Relaxed structures from a DFT study of Ru substituting for Ni at the coincidence interface of NiAl(110) with Ta-terminated WC-type TaN(0001)

They can include metastable forms and reference structures, such as a clean host or a free molecule. Learned potentials proposed many of the starting structures, and made any amorphous part.

A periodic cell (Al78N60Ni77RuTa80), relaxed in r2SCAN with the first 66 atoms held:
296
Lattice="-8.5906 8.0993 0 -5.7271 -12.149 0 -0.0582 0.4346 23.472" pbc="T T T"
Ni -6.718 -8.091 0.208
Ni -8.602 -3.862 0.227
Ni -9.191 -7.837 0.317
Ni -6.102 -4.305 0.259
Ni -3.56 -4.176 0.258
Ni -12.082 -3.805 0.308
Ni -11.728 -0.152 0.332
Ni -0.564 -0.095 0.284
Ni -8.913 0.208 0.302
Ni -9.167 4.173 0.252
Ni -5.968 4.305 0.345
Al -4.942 -9.923 0.364
Al -4.818 -6.424 0.356
Al -10.448 -5.653 0.384
Al -2.179 -2.166 0.442
Al -10.343 -2.115 0.378
Al -7.555 -1.764 0.414
Al -1.997 1.885 0.4
Al -10.459 2.085 0.374
Al -7.443 2.376 0.408
Al -7.668 6.096 0.378
Al -4.993 -2.033 0.492
Ni -3.462 -0.178 0.512
Ni -6.156 0.343 0.475
Al -4.598 2.141 0.517
Al -7.687 -6.005 0.758
N -4.347 -6.405 20.047
N -5.057 -9.253 20.054
N -7.192 -7.238 20.104
N -9.377 -5.212 20.108
N -6.496 -4.389 20.088
N -3.619 -3.574 20.053
N -11.529 -3.186 20.069
N -8.662 -2.391 20.101
N -5.774 -1.571 20.094
N -2.891 -0.736 20.09
N -10.801 -0.348 20.075
N -7.946 0.446 20.101
N -5.075 1.257 20.11
N -2.199 2.089 20.079
N -10.095 2.502 20.054
N -7.24 3.281 20.074
N -4.354 4.089 20.077
N -9.35 5.323 20.077
N -6.504 6.116 20.08
N -8.64 8.171 20.066
Ta -6.258 -10.439 21.516
Ta -8.389 -8.433 21.543
Ta -5.473 -7.631 21.539
Ta -10.57 -6.49 21.504
Ta -4.807 -4.744 21.475
Ta -12.706 -4.4 21.525
Ta -6.971 -2.798 21.55
Ta -4.045 -1.955 21.532
Ta -12.017 -1.556 21.528
Ta -1.183 -1.141 21.531
Ta -9.159 -0.771 21.541
Ta -11.3 1.288 21.519
Ta -8.502 2.066 21.524
Ta -5.632 2.887 21.543
Ta -10.563 4.123 21.522
Ta -7.689 4.861 21.549
Ta -7.681 -5.612 21.599
Ta -9.924 -3.611 21.555
Ta -6.274 0.002 21.598
Ta -3.388 0.92 21.597
Ni -3.381 -6.104 2.348
Ni -11.926 -1.966 2.331
Ni -6.3 -10.117 2.405
Al -4.818 -8.118 2.392
Ni -11.885 -5.942 2.376
Al -4.813 -4.055 2.411
Al -13.404 -3.992 2.357
Al -1.97 -4.041 2.372
Al -10.449 -3.925 2.403
Ni -8.966 -1.93 2.427
Al -1.957 -0.015 2.426
Al -10.435 0.053 2.372
Ni -9.019 2.122 2.376
Al -7.606 4.179 2.373
Ni -9.121 6.112 2.381
Al -7.701 -8.076 2.469
Ni -6.168 -6.074 2.536
Al -7.592 -3.971 2.472
Ni -3.466 -2.012 2.509
Ni -6.231 -1.94 2.539
Al -7.606 0.128 2.454
Al -4.813 0.065 2.521
Ni -3.341 2.043 2.524
Ni -6.154 2.141 2.492
Al -4.756 4.148 2.452
Ni -9.137 -5.994 2.581
Ni -11.938 -3.962 4.379
Ni -3.374 -3.97 4.419
Al -13.37 -1.971 4.387
Al -10.488 -1.967 4.41
Al -1.923 -1.98 4.439
Ni -11.911 0.041 4.385
Ni -0.49 0.04 4.411
Al -10.504 2.087 4.391
Ni -9.065 4.121 4.372
Ni -6.201 4.099 4.436
Al -7.627 6.138 4.408
Al -7.644 -10.075 4.476
Ni -9.1 -8.034 4.513
Ni -6.222 -8.044 4.452
Al -10.544 -6.003 4.525
Al -7.653 -6.024 4.52
Al -4.753 -6.035 4.464
Ni -9.066 -4 4.481
Ni -6.221 -4.024 4.493
Al -7.647 -1.966 4.523
Al -4.824 -1.965 4.536
Ni -3.364 0.035 4.508
Ni -9.06 0.067 4.459
Al -7.647 2.101 4.468
Al -4.779 2.081 4.528
Ni -6.232 0.091 4.558
Ni -6.191 -10.045 6.429
Al -4.753 -8.032 6.427
Ni -3.339 -5.984 6.439
Al -13.367 -3.999 6.402
Ni -11.933 -1.978 6.413
Al -10.514 0.053 6.437
Al -10.499 4.115 6.41
Al -7.638 4.086 6.431
Ni -9.057 6.132 6.434
Al -7.637 -8.029 6.504
Ni -11.96 -6.048 6.548
Ni -6.202 -6.021 6.518
Al -10.528 -4.015 6.475
Al -7.659 -3.993 6.547
Al -4.81 -3.973 6.468
Ni -9.106 -1.989 6.503
Ni -3.336 -1.963 6.491
Al -7.679 0.041 6.545
Al -1.903 0.064 6.452
Ni -9.109 2.079 6.465
Ni -3.32 2.082 6.505
Al -4.78 4.086 6.527
Ni -9.083 -6.023 6.57
Ni -6.246 -1.957 6.579
Al -4.777 0.054 6.561
Ni -6.227 2.036 6.553
Ni -12.03 -4.017 8.437
Ni -3.378 -3.949 8.376
Al -13.368 -1.949 8.434
Ni -11.913 0.024 8.432
Ni -0.477 0.096 8.402
Ni -9.059 4.071 8.388
Al -7.591 -9.996 8.513
Ni -6.144 -7.976 8.463
Al -4.749 -5.967 8.5
Al -10.543 -2.036 8.507
Al -1.854 -1.932 8.482
Ni -9.177 0.01 8.537
Ni -3.235 0.087 8.527
Al -7.733 1.993 8.549
Al -10.565 2.056 8.485
Al -7.685 6.097 8.538
Ni -9.041 -8.011 8.57
Al -10.551 -6.054 8.582
Al -7.617 -5.953 8.581
Ni -9.15 -4.023 8.572
Ni -6.17 -3.924 8.576
Al -7.703 -1.978 8.59
Al -4.734 -1.897 8.556
Ni -6.244 0.046 8.613
Al -4.694 2.042 8.579
Ru -6.244 4.006 8.594
Al -10.541 4.124 10.202
Al -13.58 -4.038 10.444
Ni -6.117 -9.792 10.473
Al -4.6 -7.966 10.453
Al -7.441 -7.778 10.547
Al -10.78 -4.235 10.524
Ni -12.008 -2.217 10.455
Al -1.836 0.255 10.54
Ni -5.999 -5.82 10.597
Ni -3.491 -5.782 10.639
Al -7.673 -4.01 10.575
Al -4.733 -3.62 10.57
Ni -6.379 -1.771 10.645
Al -10.605 -0.141 10.554
Al -4.644 -0.084 10.576
Al -7.831 0.213 10.596
Ni -6.012 1.899 10.613
Al -7.733 3.692 10.615
Al -4.709 4.124 10.602
Ni -9.123 -5.953 10.712
Ni -9.174 -2.115 10.666
Ni -2.91 -1.839 10.708
Ni -3.17 2.235 10.67
Ni -8.992 5.858 10.705
Ni -6.465 5.93 10.714
Ni -9.626 2.02 10.776
Ta -6.284 -10.526 12.829
Ta -11.989 -1.509 12.832
Ta -10.551 4.106 12.828
Ta -8.499 -8.455 12.91
Ta -5.626 -7.642 12.889
Ta -10.552 -6.403 12.903
Ta -7.676 -5.663 12.887
Ta -4.843 -4.87 12.925
Ta -12.635 -4.393 12.889
Ta -9.769 -3.562 12.897
Ta -6.975 -2.775 12.906
Ta -4.188 -1.992 12.871
Ta -1.245 -1.185 12.883
Ta -9.117 -0.72 12.909
Ta -6.278 0.068 12.897
Ta -3.421 0.855 12.89
Ta -11.255 1.279 12.883
Ta -8.33 2.088 12.894
Ta -5.571 2.914 12.914
Ta -7.667 4.969 12.956
N -5.077 -9.272 14.321
N -3.649 -3.592 14.321
N -11.481 -3.164 14.332
N -2.932 -0.769 14.331
N -10.789 -0.342 14.345
N -2.221 2.068 14.335
N -10.056 2.479 14.323
N -9.358 5.328 14.342
N -8.64 8.149 14.33
N -7.237 -7.247 14.364
N -4.354 -6.44 14.353
N -9.344 -5.204 14.352
N -6.503 -4.411 14.356
N -8.637 -2.358 14.362
N -5.797 -1.566 14.359
N -7.914 0.465 14.373
N -5.069 1.275 14.356
N -7.207 3.314 14.387
N -4.364 4.122 14.377
N -6.48 6.145 14.371
Ta -6.261 -10.477 15.749
Ta -10.555 4.107 15.743
Ta -8.412 -8.453 15.78
Ta -5.548 -7.647 15.763
Ta -10.552 -6.414 15.787
Ta -7.693 -5.614 15.782
Ta -4.829 -4.807 15.77
Ta -12.699 -4.387 15.764
Ta -9.835 -3.58 15.774
Ta -6.975 -2.779 15.783
Ta -4.114 -1.97 15.764
Ta -11.986 -1.561 15.75
Ta -1.252 -1.156 15.762
Ta -9.121 -0.748 15.78
Ta -6.259 0.058 15.785
Ta -3.399 0.862 15.773
Ta -11.27 1.272 15.761
Ta -8.406 2.087 15.779
Ta -5.544 2.895 15.79
Ta -7.692 4.924 15.79
N -5.067 -9.26 17.198
N -7.216 -7.233 17.221
N -4.352 -6.427 17.202
N -9.357 -5.207 17.226
N -6.504 -4.401 17.221
N -3.631 -3.584 17.2
N -11.508 -3.18 17.208
N -8.645 -2.373 17.225
N -5.781 -1.564 17.223
N -2.918 -0.751 17.213
N -10.794 -0.349 17.208
N -7.928 0.459 17.226
N -5.065 1.267 17.229
N -2.203 2.077 17.213
N -10.079 2.491 17.201
N -7.215 3.293 17.227
N -4.352 4.101 17.226
N -9.366 5.324 17.207
N -6.497 6.136 17.219
N -8.645 8.159 17.201
Ta -6.259 -10.467 18.643
Ta -5.544 -7.631 18.648
Ta -4.829 -4.796 18.638
Ta -12.704 -4.398 18.649
Ta -11.988 -1.561 18.644
Ta -11.273 1.276 18.642
Ta -10.555 4.115 18.638
Ta -8.407 -8.448 18.664
Ta -10.556 -6.427 18.66
Ta -7.693 -5.614 18.683
Ta -9.842 -3.591 18.666
Ta -6.98 -2.778 18.669
Ta -4.109 -1.958 18.656
Ta -1.246 -1.15 18.652
Ta -9.127 -0.758 18.664
Ta -6.26 0.051 18.68
Ta -3.396 0.868 18.673
Ta -8.413 2.076 18.658
Ta -5.547 2.88 18.671
Ta -7.695 4.916 18.66

A periodic cell (Al78N60Ni77RuTa80), relaxed in r2SCAN with the first 66 atoms held:
296
Lattice="-8.5906 8.0993 0 -5.7271 -12.149 0 -0.0582 0.4346 23.472" pbc="T T T"
Ni -6.718 -8.091 0.208
Ni -8.602 -3.862 0.227
Ni -9.191 -7.837 0.317
Ni -6.102 -4.305 0.259
Ni -3.56 -4.176 0.258
Ni -12.082 -3.805 0.308
Ni -11.728 -0.152 0.332
Ni -0.564 -0.095 0.284
Ni -8.913 0.208 0.302
Ni -9.167 4.173 0.252
Ni -5.968 4.305 0.345
Al -4.942 -9.923 0.364
Al -4.818 -6.424 0.356
Al -10.448 -5.653 0.384
Al -2.179 -2.166 0.442
Al -10.343 -2.115 0.378
Al -7.555 -1.764 0.414
Al -1.997 1.885 0.4
Al -10.459 2.085 0.374
Al -7.443 2.376 0.408
Al -7.668 6.096 0.378
Al -4.993 -2.033 0.492
Ni -3.462 -0.178 0.512
Ni -6.156 0.343 0.475
Al -4.598 2.141 0.517
Al -7.687 -6.005 0.758
N -4.347 -6.405 20.047
N -5.057 -9.253 20.054
N -7.192 -7.238 20.104
N -9.377 -5.212 20.108
N -6.496 -4.389 20.088
N -3.619 -3.574 20.053
N -11.529 -3.186 20.069
N -8.662 -2.391 20.101
N -5.774 -1.571 20.094
N -2.891 -0.736 20.09
N -10.801 -0.348 20.075
N -7.946 0.446 20.101
N -5.075 1.257 20.11
N -2.199 2.089 20.079
N -10.095 2.502 20.054
N -7.24 3.281 20.074
N -4.354 4.089 20.077
N -9.35 5.323 20.077
N -6.504 6.116 20.08
N -8.64 8.171 20.066
Ta -6.258 -10.439 21.516
Ta -8.389 -8.433 21.543
Ta -5.473 -7.631 21.539
Ta -10.57 -6.49 21.504
Ta -4.807 -4.744 21.475
Ta -12.706 -4.4 21.525
Ta -6.971 -2.798 21.55
Ta -4.045 -1.955 21.532
Ta -12.017 -1.556 21.528
Ta -1.183 -1.141 21.531
Ta -9.159 -0.771 21.541
Ta -11.3 1.288 21.519
Ta -8.502 2.066 21.524
Ta -5.632 2.887 21.543
Ta -10.563 4.123 21.522
Ta -7.689 4.861 21.549
Ta -7.681 -5.612 21.599
Ta -9.924 -3.611 21.555
Ta -6.274 0.002 21.598
Ta -3.388 0.92 21.597
Ni -3.377 -6.105 2.347
Ni -11.923 -1.973 2.337
Ni -6.3 -10.115 2.406
Al -4.814 -8.119 2.392
Ni -11.881 -5.94 2.376
Al -4.809 -4.054 2.411
Al -13.405 -3.992 2.355
Al -1.966 -4.041 2.372
Al -10.438 -3.924 2.398
Ni -8.959 -1.926 2.425
Al -1.956 -0.014 2.428
Al -10.431 0.053 2.371
Ni -9.016 2.123 2.376
Al -7.603 4.179 2.377
Ni -9.122 6.113 2.38
Al -7.698 -8.074 2.47
Ni -6.165 -6.075 2.536
Al -7.584 -3.969 2.47
Ni -3.461 -2.012 2.511
Ni -6.225 -1.934 2.542
Al -7.602 0.132 2.45
Al -4.807 0.067 2.518
Ni -3.339 2.048 2.525
Ni -6.151 2.143 2.492
Al -4.755 4.15 2.454
Ni -9.131 -5.993 2.58
Ni -11.928 -3.959 4.37
Ni -3.365 -3.976 4.418
Al -13.367 -1.967 4.385
Al -10.475 -1.963 4.407
Al -1.923 -1.976 4.447
Ni -11.901 0.04 4.381
Ni -0.49 0.041 4.412
Al -10.494 2.088 4.394
Ni -9.066 4.123 4.373
Al -7.626 6.141 4.399
Al -7.644 -10.073 4.48
Ni -9.097 -8.031 4.513
Ni -6.218 -8.042 4.453
Al -10.533 -6.001 4.519
Al -7.647 -6.022 4.522
Al -4.745 -6.035 4.462
Ni -9.055 -4 4.479
Ni -6.211 -4.024 4.492
Al -7.639 -1.967 4.522
Al -4.813 -1.965 4.541
Ni -3.367 0.041 4.51
Ni -9.046 0.072 4.454
Ni -6.224 0.079 4.54
Al -7.638 2.105 4.471
Al -4.78 2.086 4.529
Ni -6.194 4.104 4.451
Ni -6.185 -10.037 6.429
Al -4.736 -8.029 6.416
Ni -3.33 -5.973 6.439
Al -13.356 -3.984 6.389
Ni -11.916 -1.973 6.406
Al -10.5 0.062 6.431
Al -10.492 4.126 6.42
Al -7.621 4.097 6.439
Ni -9.036 6.136 6.438
Al -7.629 -8.025 6.503
Ni -11.962 -6.006 6.507
Ni -6.188 -6.018 6.514
Al -10.507 -4.008 6.468
Al -7.65 -3.993 6.544
Al -4.801 -3.965 6.469
Ni -9.091 -1.981 6.502
Ni -3.332 -1.944 6.514
Al -7.667 0.055 6.541
Al -1.901 0.074 6.451
Ni -9.087 2.092 6.47
Ni -3.337 2.102 6.511
Al -4.799 4.102 6.546
Ni -9.084 -6.034 6.581
Ni -6.241 -1.949 6.58
Al -4.777 0.066 6.562
Ni -6.212 2.056 6.559
Ni -12 -4.035 8.421
Ni -3.386 -3.932 8.391
Al -13.332 -1.954 8.419
Ni -11.904 0.046 8.426
Ni -0.447 0.09 8.377
Ni -9.027 4.078 8.387
Al -7.566 -10 8.498
Ni -9.03 -7.989 8.547
Ni -6.101 -7.975 8.452
Al -4.738 -5.957 8.5
Al -10.53 -2.034 8.501
Al -1.836 -1.929 8.482
Ni -9.173 0.019 8.528
Ni -3.233 0.09 8.528
Al -10.548 2.072 8.475
Al -7.661 6.08 8.527
Al -10.568 -6.08 8.566
Al -7.604 -5.962 8.578
Ni -9.136 -4.028 8.569
Ni -6.172 -3.927 8.573
Al -7.697 -1.974 8.591
Al -4.74 -1.889 8.566
Ni -6.247 0.053 8.608
Al -7.7 2.016 8.551
Al -4.727 2.077 8.58
Ni -6.277 4.022 8.583
Al -10.516 4.12 10.196
Ni -6.059 -9.837 10.448
Al -13.543 -4.049 10.411
Al -4.586 -7.968 10.462
Al -7.41 -7.812 10.548
Al -10.754 -4.255 10.513
Ni -11.985 -2.232 10.46
Al -10.593 -0.136 10.547
Al -1.792 0.187 10.529
Ni -6.004 -5.836 10.594
Ni -3.483 -5.778 10.626
Al -7.67 -4.014 10.574
Al -4.741 -3.629 10.568
Al -4.635 -0.074 10.578
Al -7.829 0.206 10.589
Ni -6.044 1.894 10.606
Al -7.705 3.718 10.589
Al -4.759 4.134 10.569
Ni -9.103 -5.981 10.684
Ni -9.176 -2.121 10.665
Ni -2.92 -1.879 10.693
Ni -6.374 -1.764 10.65
Ru -3.154 2.206 10.677
Ni -8.991 5.87 10.702
Ni -6.469 5.94 10.698
Ni -9.612 2.025 10.763
Ta -6.296 -10.521 12.823
Ta -12.006 -1.507 12.828
Ta -10.554 4.101 12.828
Ta -8.508 -8.437 12.918
Ta -5.627 -7.637 12.898
Ta -10.559 -6.396 12.898
Ta -7.684 -5.664 12.888
Ta -4.847 -4.87 12.924
Ta -12.645 -4.391 12.881
Ta -9.779 -3.557 12.894
Ta -6.98 -2.776 12.906
Ta -4.192 -1.993 12.871
Ta -1.25 -1.194 12.894
Ta -9.12 -0.719 12.907
Ta -6.284 0.065 12.902
Ta -3.424 0.846 12.901
Ta -11.256 1.281 12.876
Ta -8.327 2.089 12.886
Ta -5.575 2.918 12.905
Ta -7.671 4.967 12.951
N -5.085 -9.271 14.324
N -3.652 -3.594 14.321
N -11.488 -3.163 14.329
N -2.933 -0.776 14.341
N -10.794 -0.342 14.342
N -2.23 2.072 14.332
N -10.058 2.479 14.32
N -9.361 5.324 14.345
N -8.648 8.15 14.329
N -7.238 -7.242 14.372
N -4.356 -6.44 14.354
N -9.348 -5.2 14.351
N -6.506 -4.409 14.355
N -8.642 -2.357 14.361
N -5.8 -1.567 14.361
N -7.918 0.465 14.371
N -5.07 1.276 14.359
N -7.211 3.315 14.384
N -4.368 4.125 14.38
N -6.484 6.147 14.367
Ta -6.265 -10.476 15.749
Ta -11.991 -1.561 15.749
Ta -10.558 4.105 15.743
Ta -8.415 -8.451 15.784
Ta -5.551 -7.646 15.766
Ta -10.556 -6.412 15.785
Ta -7.697 -5.612 15.783
Ta -4.832 -4.807 15.77
Ta -12.703 -4.386 15.761
Ta -9.839 -3.579 15.773
Ta -6.979 -2.779 15.783
Ta -4.116 -1.972 15.765
Ta -1.255 -1.157 15.765
Ta -9.125 -0.747 15.779
Ta -6.261 0.058 15.785
Ta -3.402 0.861 15.779
Ta -11.272 1.272 15.759
Ta -8.408 2.088 15.776
Ta -5.548 2.895 15.787
Ta -7.695 4.924 15.788
N -5.069 -9.26 17.199
N -7.218 -7.231 17.223
N -4.353 -6.427 17.203
N -9.36 -5.205 17.226
N -6.506 -4.401 17.222
N -3.633 -3.585 17.2
N -11.511 -3.179 17.207
N -8.648 -2.373 17.224
N -5.784 -1.564 17.224
N -2.92 -0.752 17.216
N -10.797 -0.349 17.207
N -7.931 0.459 17.225
N -5.068 1.268 17.23
N -2.205 2.078 17.214
N -10.081 2.49 17.2
N -7.217 3.294 17.226
N -4.356 4.102 17.226
N -9.367 5.323 17.208
N -6.5 6.137 17.218
N -8.646 8.159 17.202
Ta -6.26 -10.467 18.643
Ta -5.545 -7.631 18.649
Ta -4.83 -4.796 18.638
Ta -12.705 -4.398 18.648
Ta -11.99 -1.56 18.644
Ta -11.274 1.276 18.641
Ta -10.555 4.115 18.638
Ta -8.409 -8.448 18.664
Ta -10.558 -6.427 18.66
Ta -7.694 -5.613 18.683
Ta -9.843 -3.591 18.665
Ta -6.981 -2.778 18.67
Ta -4.11 -1.958 18.657
Ta -1.247 -1.15 18.653
Ta -9.128 -0.758 18.664
Ta -6.261 0.051 18.68
Ta -3.397 0.868 18.674
Ta -8.414 2.076 18.657
Ta -5.549 2.881 18.671
Ta -7.696 4.916 18.659

A periodic cell (Al78N60Ni77RuTa80), relaxed in r2SCAN with the first 66 atoms held:
296
Lattice="-8.5906 8.0993 0 -5.7271 -12.149 0 -0.0582 0.4346 23.472" pbc="T T T"
Ni -6.718 -8.091 0.208
Ni -8.602 -3.862 0.227
Ni -9.191 -7.837 0.317
Ni -6.102 -4.305 0.259
Ni -3.56 -4.176 0.258
Ni -12.082 -3.805 0.308
Ni -11.728 -0.152 0.332
Ni -0.564 -0.095 0.284
Ni -8.913 0.208 0.302
Ni -9.167 4.173 0.252
Ni -5.968 4.305 0.345
Al -4.942 -9.923 0.364
Al -4.818 -6.424 0.356
Al -10.448 -5.653 0.384
Al -2.179 -2.166 0.442
Al -10.343 -2.115 0.378
Al -7.555 -1.764 0.414
Al -1.997 1.885 0.4
Al -10.459 2.085 0.374
Al -7.443 2.376 0.408
Al -7.668 6.096 0.378
Al -4.993 -2.033 0.492
Ni -3.462 -0.178 0.512
Ni -6.156 0.343 0.475
Al -4.598 2.141 0.517
Al -7.687 -6.005 0.758
N -4.347 -6.405 20.047
N -5.057 -9.253 20.054
N -7.192 -7.238 20.104
N -9.377 -5.212 20.108
N -6.496 -4.389 20.088
N -3.619 -3.574 20.053
N -11.529 -3.186 20.069
N -8.662 -2.391 20.101
N -5.774 -1.571 20.094
N -2.891 -0.736 20.09
N -10.801 -0.348 20.075
N -7.946 0.446 20.101
N -5.075 1.257 20.11
N -2.199 2.089 20.079
N -10.095 2.502 20.054
N -7.24 3.281 20.074
N -4.354 4.089 20.077
N -9.35 5.323 20.077
N -6.504 6.116 20.08
N -8.64 8.171 20.066
Ta -6.258 -10.439 21.516
Ta -8.389 -8.433 21.543
Ta -5.473 -7.631 21.539
Ta -10.57 -6.49 21.504
Ta -4.807 -4.744 21.475
Ta -12.706 -4.4 21.525
Ta -6.971 -2.798 21.55
Ta -4.045 -1.955 21.532
Ta -12.017 -1.556 21.528
Ta -1.183 -1.141 21.531
Ta -9.159 -0.771 21.541
Ta -11.3 1.288 21.519
Ta -8.502 2.066 21.524
Ta -5.632 2.887 21.543
Ta -10.563 4.123 21.522
Ta -7.689 4.861 21.549
Ta -7.681 -5.612 21.599
Ta -9.924 -3.611 21.555
Ta -6.274 0.002 21.598
Ta -3.388 0.92 21.597
Ni -3.381 -6.1 2.348
Ni -11.932 -1.968 2.339
Ni -6.304 -10.116 2.4
Al -4.821 -8.113 2.396
Ni -11.884 -5.938 2.376
Al -13.407 -3.989 2.356
Al -4.807 -4.049 2.409
Al -1.965 -4.038 2.371
Al -10.447 -3.919 2.399
Ni -8.964 -1.922 2.427
Al -1.956 -0.01 2.426
Al -10.435 0.058 2.37
Ni -9.012 2.125 2.374
Al -7.601 4.183 2.376
Ni -9.12 6.116 2.379
Al -7.696 -8.067 2.477
Ni -6.167 -6.069 2.537
Al -7.588 -3.963 2.465
Ni -3.458 -2.007 2.509
Ni -6.224 -1.929 2.539
Al -7.6 0.135 2.455
Al -4.807 0.074 2.522
Ni -3.336 2.055 2.523
Ni -6.147 2.151 2.488
Al -4.752 4.157 2.455
Ni -9.131 -5.984 2.582
Al -4.788 -10.052 4.389
Ni -3.364 -3.961 4.42
Ni -11.941 -3.947 4.377
Al -10.489 -1.95 4.402
Al -1.912 -1.968 4.442
Ni -11.911 0.054 4.385
Ni -0.492 0.054 4.415
Al -10.493 2.099 4.387
Ni -9.059 4.126 4.37
Ni -6.192 4.113 4.449
Al -7.628 6.15 4.403
Al -7.644 -10.055 4.484
Ni -9.099 -8.017 4.521
Ni -6.222 -8.018 4.467
Al -10.538 -5.987 4.517
Al -7.649 -6.006 4.526
Al -4.751 -6.019 4.466
Ni -9.062 -3.981 4.474
Ni -6.212 -4.006 4.478
Al -7.645 -1.952 4.515
Al -4.806 -1.953 4.533
Ni -9.056 0.083 4.455
Ni -3.356 0.052 4.51
Al -7.63 2.11 4.47
Al -4.777 2.094 4.532
Ni -6.22 0.072 4.561
Ni -6.192 -10.015 6.437
Al -4.75 -8.005 6.43
Ni -3.318 -5.967 6.428
Al -13.372 -3.965 6.405
Ni -11.932 -1.952 6.41
Al -10.508 0.08 6.433
Al -10.478 4.136 6.412
Al -7.613 4.113 6.443
Ni -9.037 6.151 6.445
Al -7.636 -8.002 6.515
Ni -11.963 -5.982 6.508
Ni -6.202 -5.976 6.544
Al -10.52 -3.986 6.467
Al -7.671 -3.963 6.519
Al -4.784 -3.95 6.452
Ni -9.117 -1.952 6.484
Ni -3.309 -1.939 6.493
Al -7.669 0.075 6.543
Al -1.9 0.092 6.46
Ni -9.082 2.107 6.461
Ni -3.333 2.12 6.522
Ni -9.1 -6.009 6.571
Ni -6.23 -1.915 6.565
Al -4.763 0.085 6.56
Ni -6.212 2.072 6.559
Al -4.798 4.118 6.553
Ni -12.01 -4.006 8.426
Ni -3.355 -3.925 8.383
Al -13.354 -1.932 8.437
Ni -11.91 0.057 8.435
Ni -0.477 0.129 8.407
Ni -9.024 4.103 8.385
Al -7.59 -9.972 8.522
Ni -6.124 -7.969 8.474
Al -4.724 -5.963 8.502
Al -10.538 -2.015 8.499
Al -1.832 -1.9 8.493
Ni -9.176 0.039 8.526
Ni -3.238 0.118 8.541
Al -10.54 2.088 8.47
Al -7.655 6.104 8.532
Ni -9.033 -7.996 8.585
Al -10.573 -6.066 8.572
Al -7.634 -5.967 8.59
Ni -9.126 -4.011 8.559
Ru -6.187 -3.895 8.579
Al -7.726 -1.928 8.578
Al -4.702 -1.861 8.555
Ni -6.224 0.078 8.609
Al -7.702 2.03 8.553
Al -4.718 2.087 8.586
Ni -6.259 4.022 8.595
Al -10.492 4.16 10.201
Al -13.561 -4.01 10.433
Ni -11.991 -2.198 10.449
Ni -6.104 -9.771 10.484
Al -4.579 -7.943 10.472
Al -10.764 -4.208 10.499
Al -10.586 -0.12 10.55
Al -1.821 0.282 10.546
Al -7.437 -7.757 10.561
Ni -5.955 -5.814 10.626
Ni -3.442 -5.755 10.613
Al -7.71 -4.041 10.602
Al -4.676 -3.596 10.588
Ni -6.38 -1.8 10.626
Al -4.644 -0.085 10.586
Al -7.821 0.203 10.587
Ni -6.027 1.888 10.617
Al -7.685 3.727 10.595
Al -4.755 4.106 10.582
Ni -9.194 -5.986 10.716
Ni -9.176 -2.108 10.672
Ni -2.874 -1.81 10.736
Ni -9.584 2.043 10.744
Ni -3.184 2.248 10.66
Ni -8.951 5.893 10.711
Ni -6.431 5.954 10.701
Ta -6.286 -10.522 12.836
Ta -11.992 -1.507 12.829
Ta -10.56 4.105 12.827
Ta -8.504 -8.461 12.911
Ta -5.639 -7.646 12.893
Ta -10.561 -6.411 12.905
Ta -7.685 -5.673 12.89
Ta -4.85 -4.872 12.925
Ta -12.638 -4.394 12.885
Ta -9.778 -3.567 12.894
Ta -6.977 -2.781 12.908
Ta -4.188 -1.997 12.879
Ta -1.246 -1.181 12.889
Ta -9.118 -0.721 12.909
Ta -6.28 0.057 12.896
Ta -3.423 0.849 12.891
Ta -11.255 1.284 12.873
Ta -8.331 2.086 12.884
Ta -5.571 2.904 12.912
Ta -7.671 4.968 12.953
N -5.079 -9.273 14.323
N -3.652 -3.594 14.324
N -11.485 -3.165 14.331
N -2.933 -0.77 14.334
N -10.791 -0.342 14.341
N -2.223 2.066 14.338
N -10.057 2.479 14.319
N -9.361 5.328 14.342
N -8.641 8.148 14.332
N -7.241 -7.249 14.367
N -4.358 -6.441 14.353
N -9.349 -5.208 14.353
N -6.507 -4.415 14.356
N -8.64 -2.361 14.359
N -5.8 -1.57 14.363
N -7.917 0.463 14.37
N -5.071 1.269 14.356
N -7.21 3.312 14.382
N -4.368 4.118 14.378
N -6.483 6.142 14.37
Ta -11.988 -1.562 15.749
Ta -10.557 4.105 15.743
Ta -6.262 -10.478 15.752
Ta -8.415 -8.455 15.781
Ta -5.55 -7.648 15.765
Ta -10.555 -6.416 15.787
Ta -7.697 -5.616 15.783
Ta -4.831 -4.808 15.771
Ta -12.701 -4.388 15.763
Ta -9.838 -3.582 15.773
Ta -6.979 -2.782 15.784
Ta -4.116 -1.972 15.767
Ta -1.254 -1.158 15.764
Ta -9.123 -0.749 15.779
Ta -6.261 0.056 15.785
Ta -3.401 0.86 15.775
Ta -11.272 1.271 15.758
Ta -8.408 2.086 15.775
Ta -5.547 2.892 15.788
Ta -7.694 4.921 15.788
N -5.067 -9.261 17.199
N -7.218 -7.234 17.222
N -4.353 -6.428 17.201
N -9.36 -5.208 17.226
N -6.506 -4.403 17.222
N -3.632 -3.585 17.201
N -11.509 -3.181 17.207
N -8.648 -2.375 17.224
N -5.783 -1.565 17.224
N -2.92 -0.752 17.215
N -10.796 -0.349 17.206
N -7.93 0.458 17.224
N -5.067 1.265 17.229
N -2.205 2.076 17.214
N -10.08 2.489 17.199
N -7.216 3.292 17.225
N -4.354 4.099 17.226
N -9.367 5.322 17.207
N -6.499 6.135 17.219
N -8.645 8.158 17.202
Ta -6.26 -10.467 18.643
Ta -5.545 -7.632 18.648
Ta -4.83 -4.797 18.638
Ta -12.704 -4.398 18.648
Ta -11.989 -1.561 18.644
Ta -11.274 1.276 18.641
Ta -10.555 4.114 18.638
Ta -8.408 -8.449 18.664
Ta -10.557 -6.428 18.66
Ta -7.694 -5.614 18.683
Ta -9.843 -3.592 18.666
Ta -6.981 -2.779 18.67
Ta -4.11 -1.959 18.657
Ta -1.247 -1.151 18.653
Ta -9.128 -0.759 18.664
Ta -6.261 0.051 18.68
Ta -3.396 0.868 18.674
Ta -8.414 2.075 18.657
Ta -5.548 2.879 18.671
Ta -7.695 4.915 18.659
